The (100) surface of Y2Ge3N4O3 [No. 113] (3.9 Å film) was studied in HSEsol, where its calculated bandgap energy equals 2.89 eV.
A thin film exposing the (001) face of In2Se (about 9 Å thick) was studied in HSE12s, where its calculated bandgap energy equals 0.00 eV.